First-principles data

formula & symmetry & case & theory & result \\
\hline
Sn2SeTe & R-3m & (11-20) surface, 8.6 Å film & DFT (PBEsol) & nearest-neighbor distance averaged over all atoms 2.822 Å; distance between the top and bottom atomic planes of the slab 6.638 Å; shortest interatomic distance 2.770 Å \\
B4 magnesium sulfide & - & (10-10) face, 13.9 Å slab & r2SCAN meta-GGA & nearest-neighbor distance averaged over all atoms 2.399 Å; distance between the top and bottom atomic planes of the slab 11.84 Å; shortest interatomic distance 2.317 Å \\
trigonal Hf2Zr2CN3 & P-3m1, No. 164 & (11-20) face, 6.3 Å slab & DFT (PBEsol) & nearest-neighbor distance averaged over all atoms 2.138 Å; distance between the top and bottom atomic planes of the slab 4.623 Å; shortest interatomic distance 2.063 Å \\
CdTeMoO6 & P-421m & sheet, 1 layer & r²SCAN+D3(BJ) & nearest-neighbor distance averaged over all atoms 1.860 Å; vertical distance between the top and bottom atoms 7.776 Å; cell length a 5.260 Å \\